First-principles data

[RPBE] interstitial O at the asymmetric 61.9° grain boundary (1 -5 5)/(-7 -1 1) (Σ17) in fluorite CoSi2, site ranked 26 of 77 from the most stable by a learned potential, 0.99 solute atoms per nm² (remark: not checked against measurements; may depend on the cell's size): segregation energy E_seg referenced to the lowest-energy site in bulk CoSi2 (negative = favorable) = -0.10 eV